DFT results

crystal  symmetry  system  theory  density of electronic states g(E) within roughly 0.4 eV on either side of the Fermi level [states/eV per atom]
TiMoCN  #164  Zr<sub>Ti</sub> center (next to 6 N), 1 of 8 replaced  DFT-HSE06  0.353